Calculated properties

DFT (r2SCAN) predicts that trigonal MoO6W2 in P3m1 has a harmonic mean of the directional hole effective masses of 0.466 m_0. DFT (LDA) gives CuPt-ordered InAs0.5Sb0.5 (ε_biax = -1.6% in the (11-20) plane) an E_strain of 4.846 meV atom⁻¹ and an average in-plane stress (tensile positive) of -1.593 GPa.